{"formula": "gaseous ZnCl(OAc)", "case": "name: (acetato)chlorozinc", "xc": "binary-encounter-Bethe (BEB) theory on Hartree-Fock orbitals with an ωB97M-V threshold", "remark": "not checked against measurements", "electron-impact ionisation rate coefficient for Maxwellian electrons at kT = 2 eV [m³/s]": 1.8e-16, "electron-impact ionisation rate coefficient for Maxwellian electrons at kT = 3 eV [m³/s]": 1.7e-15, "electron-impact ionisation rate coefficient for Maxwellian electrons at kT = 5 eV [m³/s]": 1.3e-14, "electron-impact ionisation rate coefficient for Maxwellian electrons at kT = 10 eV [m³/s]": 7.3e-14}
{"formula": "reaction Cu(hfac)(vtms)* → Cu(vtms)* + hfac* on Al-terminated θ-CuAl2(001) precovered with 15.9 Al per nm²", "case": "1.83 nm² cell, hfac: hexafluoroacetylacetonate, vtms: vinyltrimethylsilane, SiC5H12", "xc": "harmonic transition-state theory on RPBE//rev-vdW-DF2", "remark": "the saddle has no imaginary mode on a rigid slab; the surface itself rearranges; may be too fast, as any rise to the separated fragments isn't counted", "log10 of the reaction probability per incident gas molecule at 300 °C": -1.7}
{"formula": "amorphous Si2N2O with 1.7 NH2, 3.4 OH and 3.4 NH per nm²", "case": "reaction N-H* + PH2(tBu) → N-PH(tBu)* + H2 (PH2(tBu) = (tert-butyl)phosphine), 1.18 nm² cell, gas at 10 Pa", "xc": "transition-state theory on r2SCAN+rVV10", "remark": "this method missed its lab check on sticking probabilities; its edge-sharing tetrahedra may be unusually reactive; one patch of a glass that a learned potential made; the slab has a lower form; with estimated vibrations", "base-10 logarithm of the per-site net rate in s⁻¹ at 150 °C, assuming no competing reactions": -22.3, "base-10 logarithm of the per-site net rate in s⁻¹ at 250 °C, assuming no competing reactions": -18.2, "base-10 logarithm of the per-site net rate in s⁻¹ at 350 °C, assuming no competing reactions": -15.3, "base-10 logarithm of the per-site net rate in s⁻¹ at 450 °C, assuming no competing reactions": -13.3}
{"formula": "4H-SiC", "case": "C–N complex (C_i–N_i), 4H polytype, charge +1, Cs symmetry, local vibrational mode: the 3rd highest of 5", "xc": "PBEsol at r2SCAN's lattice", "harmonic frequency ω [1/cm]": 1264}
{"formula": "polar orthorhombic (Pca21) HfO2 with Pb on 9.38% of the cation sites and compensating vacancies on 4.69% of the O sites", "case": "stress-free, one quasi-random Hf29Pb3O61 cell, single domain, axis 1 the long one and 3 along the polarization as counted from fluorite", "xc": "r2SCAN+rVV10", "remark": "not checked against measurements", "piezoelectric strain coefficient d33 [pm/V]": -2.0, "piezoelectric strain coefficient d31 [pm/V]": -4.4, "piezoelectric strain coefficient d32 [pm/V]": -4.7, "piezoelectric strain coefficient d15 [pm/V]": -4.4, "piezoelectric strain coefficient d24 [pm/V]": 6.0, "effective d33,f of a film clamped by its substrate, along c [pm/V]": -4.51}
{"formula": "fluorinated wurtzite ZnO(10-10), with 11.9 F per nm²", "case": "surface Zn atom (bonded to 3 F and O, and to Cl of the adsorbate; 1.4 Å below the adsorbate-free surface's top heavy atom; Zn-F 1.94 to 2.03 Å, Zn-O 2.09 Å, Zn-adsorbate Cl 2.45 Å) beside reacted HfCl4 (split into Cl3Hf (on F, O and Zn) and Cl (on Zn)), surface coverage 0.75 nm⁻²", "xc": "r2SCAN ΔSCF on r2SCAN+rVV10 geometries", "remark": "its lab check passed, but had no case like this; the surface is metastable, as it has a lower form; its calibration, in a metal, may not carry over; other products may be lower", "Zn 2p3/2 XPS binding energy referred to the vacuum level of the surface before adsorption and calibrated to a single measured peak [eV]": 1028.35}
{"formula": "ZrSiO4", "sg": "I41/amd", "case": "N on O's site, charge 0, spin 1/2, about Cs symmetry, nucleus: O with 1 Si at 1.63 Å and 2 Zr at 2.13 to 2.29 Å, 2.83 Å from the atom with the most spin, mean of 2 alike", "xc": "DD-PBE0 on HSE06 geometries", "remark": "the sign means little, as η is near 1", "¹⁷O quadrupole coupling constant [MHz]": -2.67}
{"formula": "In-Ga-Zn oxide (amorphous, 1:1:2 metal atomic ratio)", "case": "O atom (neighbours Ga at 1.80 Å (which has 4 O), Zn at 1.87 Å (4 O), Zn at 1.96 Å (3 O); 2.47 Å from the defect) at an O vacancy holding one H (charge +1; as H on metal; the missing O was bonded to 1 In, 1 Ga and 2 Zn; nearest metals In at 2.0 Å, Zn at 2.3 Å, Zn at 2.4 Å, Ga at 2.7 Å and Zn at 3.5 Å)", "xc": "r²SCAN", "remark": "such values missed their lab check; a learned potential made the glass; includes a lasting rearrangement of the glass", "oxygen-17 quadrupolar coupling C_Q [MHz]": 4.93, "electric field gradient asymmetry parameter": 0.47}
{"formula": "Cu(111) (clean surface)", "case": "HfCl4 adsorbed on a full inhibitor layer of iodoethane (bound by EtI → C2H5* + I*; 2.7 per nm²), A = 1.48 nm², P = 10 Pa", "xc": "transition-state theory on rev-vdW-DF2//r2SCAN+rVV10", "remark": "not checked against measurements; the inhibitors move aside, over an unknown barrier; with estimated vibrations", "log10 θeq of the intact molecule at 250 °C, neglecting reactions": -10.2}
{"formula": "amorphous indium zinc oxide with an atomic In:Zn ratio of 1:2", "case": "O atom (bonded to 4 In; 2.73 Å from the defect) at an O vacancy holding two H (charge +2; as one H on metal and a hydroxyl; the missing O was bonded to 2 In and 2 Zn; nearest metals Zn at 2.0 Å, In at 2.1 Å, In at 2.6 Å, Zn at 3.0 Å and Zn at 3.0 Å)", "xc": "r²SCAN", "remark": "not checked against measurements; a learned potential made the glass; without the cell's charged background, about 0.2 eV higher per unit of positive charge; with the core hole its sign may differ", "O 1s XPS binding energy shift (initial-state approximation) referenced to the mean of all O sites in the defect-free film [eV]": -0.08, "initial-state oxygen 1s core-electron binding energy minus that of the same atom without the defect [eV]": 0.36}
{"formula": "gaseous InH2(OEt)", "case": "name: ethoxodihydridoindium", "xc": "CCSD(T)//ωB97X-D3(BJ)", "remark": "not checked against measurements", "IP_vert [eV]": 9.59, "adiabatic ionisation potential (AIP) [eV]": 8.80, "vertical electron affinity [eV]": 0.13, "electron affinity (adiabatic) [eV]": 0.71, "VDE of the anion [eV]": 1.52}
{"formula": "gas-phase ligand exchange Ru(Me-amd)2(CO)2 + SiH2Cl2 → Ru(Me-amd)Cl(CO)2 + SiH2ClN(C(CH3)(NCH3))(CH3)", "case": "Me-amd: N,N'-dimethylacetamidinate", "xc": "transition-state theory with Eckart tunneling on PBE0-D3(BJ)//ωB97X-D3(BJ)", "remark": "not checked against measurements; overstated, as the saddle lies below the reactants", "log₁₀[k∞(100 °C)/(cm³ molec⁻¹ s⁻¹)]": -19.1, "log₁₀[k∞(200 °C)/(cm³ molec⁻¹ s⁻¹)]": -18.6, "log₁₀[k∞(300 °C)/(cm³ molec⁻¹ s⁻¹)]": -18.1, "log₁₀[k∞(400 °C)/(cm³ molec⁻¹ s⁻¹)]": -17.8}
{"formula": "gaseous SiF3(OH)", "case": "name: trifluoro(hydroxy)silane", "xc": "ωB97X-D3(BJ)", "Hirshfeld charge q(Si) [e]": 0.65, "Hirshfeld charge q(F) per atom [e]": -0.19, "Hirshfeld partial charge of the OH fragment [e]": -0.10}
{"formula": "O-precovered Ir(111) (9.7 O per nm²) with adsorbed NO", "case": "A = 1.03 nm²", "xc": "rev-vdW-DF2", "remark": "the layer rearranges into a higher form than its reference, and a lower one may exist; the search may have missed a lower arrangement of the layer", "shortest N–Ir bond length between adsorbate and surface [angstrom]": 1.78, "intramolecular N–O bond length of the adsorbed species [angstrom]": 1.15}
{"formula": "neutral Mn atom interacting with a neutral Rb atom in vacuum", "case": "lowest electronic state found, unrestricted calculation", "xc": "scalar-relativistic r2SCAN", "number of excess majority-spin electrons at a distance of 0.6 Å": 0.00, "number of excess majority-spin electrons at a distance of 0.7 Å": 0.00, "number of excess majority-spin electrons at a distance of 0.8 Å": 0.00, "number of excess majority-spin electrons at a distance of 0.9 Å": 0.00, "number of excess majority-spin electrons at a distance of 1 Å": 2, "number of excess majority-spin electrons at a distance of 1.1 Å": 2}
{"formula": "InGaZnO4 in a low-density amorphous state at 5.24 g/cm³", "case": "Ga atom (bonded to 4 O at 1.83 to 1.88 Å), undefected host, quenched structure no. 5", "xc": "LAK on r2SCAN geometries", "remark": "such values missed their lab check; a learned potential made the glass", "⁷¹Ga quadrupole coupling C_Q (eQV_zz/h) [MHz]": -21.6}